r2SCAN gives Eu-151 Mossbauer data on EuNpO<sub>4</sub> in R-3m a δ<sub>IS</sub> (Eu, rel. to EuF<sub>3</sub>) of -0.5 mm/s. r2SCAN gives Eu-151 Mossbauer data on EuSi in Cmcm a δ<sub>IS</sub> (Eu, rel. to EuF<sub>3</sub>) of -7.5 mm/s, a Eu quadrupole interaction eQV_zz of -3.13 mm/s, a europium electric field gradient (V<sub>zz</sub>) of -2.49 ×10²¹ V/m² and an asymmetry parameter of the electric field gradient at Eu of 0.28. r2SCAN predicts that Eu-151 Mossbauer data on EuHfGe<sub>2</sub>O<sub>7</sub> in C2 has a δ<sub>IS</sub> (Eu, rel. to EuF<sub>3</sub>) of -12.6 mm/s, a Eu quadrupole interaction eQV_zz of 30.38 mm/s, a europium electric field gradient (V<sub>zz</sub>) of 24.2 ×10²¹ V/m² and an asymmetry parameter of the electric field gradient at Eu of 0.91. r2SCAN gives Eu-151 Mossbauer data on BaEu<sub>2</sub>CoO<sub>5</sub> in Immm a δ<sub>IS</sub> (Eu, rel. to EuF<sub>3</sub>) of -1.1 mm/s. r2SCAN gives Eu-151 Mossbauer data on LaEuPd<sub>4</sub>P<sub>4</sub> in P4/mmm a δ<sub>IS</sub> (Eu, rel. to EuF<sub>3</sub>) of -8.7 mm/s, a Eu quadrupole interaction eQV_zz of -3.52 mm/s, a europium electric field gradient (V<sub>zz</sub>) of -2.80 ×10²¹ V/m² and an asymmetry parameter of the electric field gradient at Eu of 0.12. r2SCAN gives Eu-151 Mossbauer data on EuYSi<sub>4</sub>N<sub>7</sub> in P6<sub>3</sub>mc a δ<sub>IS</sub> (Eu, rel. to EuF<sub>3</sub>) of -14.4 mm/s, a Eu quadrupole interaction eQV_zz of 0.59 mm/s, a europium electric field gradient (V<sub>zz</sub>) of 0.47 ×10²¹ V/m² and an asymmetry parameter of the electric field gradient at Eu of 0.00. r2SCAN predicts that Eu-151 Mossbauer data on EuPdTeO<sub>6</sub> in P312 has a δ<sub>IS</sub> (Eu, rel. to EuF<sub>3</sub>) of -5.0 mm/s. r2SCAN predicts that Eu-151 Mossbauer data on NaEuTiNbO<sub>6</sub>F in Imma has a δ<sub>IS</sub> (Eu, rel. to EuF<sub>3</sub>) of -0.9 mm/s.